Crystal  Symmetry  Theory  Remark  ΔE_mix vs. R3m BaCdPCl and R3m BaCdPBr [meV atom⁻¹]
rhombohedral ordered BaCdPBr0.75Cl0.25  R3m  LDA  doubtful: it includes the strain energy of another functional's geometry  1.459